Computed values

Calculations on a neutral niobium-site vacancy (site 1 of 2) in TiNb2Hf2C5 [No. 160] (40-atom host supercell, chemical potentials taken from the elemental phases) with r2SCAN+SOC (remark: doubtful: it includes the strain energy of another functional's geometry) yield a ΔEf of 7.14 eV.
Calculations on a neutral arsenic-site vacancy (site 1 of 4) in GaIn2As2Sb [No. 25] (24-atom host supercell, chemical potentials taken from the elemental phases) with r2SCAN+rVV10 yield a ΔEf of 2.71 eV.
Calculations on a neutral rubidium-site vacancy (8-fold site) in PtRb3H5 [No. 127] (36-atom host supercell, chemical potentials taken from the elemental phases) with GGA-PBEsol yield a ΔEf of 3.09 eV.
Calculations on a neutral palladium-site vacancy (next to 3 Al, 1 In and 9 Pd) in Al2InPd8 [No. 2] (33-atom host supercell, chemical potentials taken from the elemental phases) with PET-MAD-S 1.6 (machine-learned potential) yield a ΔEf of 1.49 eV.
With MACE-MPA-0 (machine-learned potential), we obtain for a neutral Al vacancy (site 3 of 6) in Ru3CuAl6 [Amm2] (30-atom cell, from the pure elements) a ΔEf of 2.21 eV.
With HSE, we obtain for a neutral O interstitial in Ga7AlAs2Sb6 [Cm] (32-atom cell, from the pure elements) (remark: doubtful: it includes the strain energy of another functional's geometry) a ΔEf of -1.78 eV.
With OFR2, we obtain for a neutral Cu vacancy in TiCo4Cu [F-43m] (24-atom cell, from the pure elements) (remark: doubtful: it includes the strain energy of another functional's geometry) a ΔEf of 1.91 eV.
With r2SCAN+SOC, we obtain for a neutral platinum-on-magnesium antisite in Pt2MgSi2 [No. 12] (30-atom host supercell, chemical potentials taken from the elemental phases) (remark: doubtful: it includes the strain energy of another functional's geometry) a ΔEf of 1.38 eV.
With DFT-LDA, we obtain for a neutral palladium-site vacancy in Pd2Li [No. 227] (24-site supercell, μ_Li at the Li-rich limit) (remark: doubtful: it includes the strain energy of another functional's geometry) a ΔEf of 2.03 eV.
Calculations on a neutral native iridium interstitial in Ir5Sc2P2 [No. 123] (36-atom host supercell, chemical potentials taken from the elemental phases) with HSE (remark: doubtful: it includes the strain energy of another functional's geometry) yield a ΔEf of 4.01 eV.
Calculations on a neutral V interstitial in Ta4V2C3 [P3m1] (36-atom cell, from the pure elements) with HSE (remark: doubtful: it includes the strain energy of another functional's geometry) yield a ΔEf of 4.62 eV.
With HSE, we obtain for a neutral sulfur-site vacancy in Y8GeSe3S3 [No. 166] (30-atom host supercell, chemical potentials taken from the elemental phases) (remark: doubtful: it includes the strain energy of another functional's geometry) a ΔEf of 4.75 eV.